Within PBEsol, Ge2SSe (I4_1/amd) is found to have a formation energy of -0.25 eV per atom. Within r2SCAN, RbMgAsBr6 (P312) is found to have a formation energy of -1.34 eV per atom.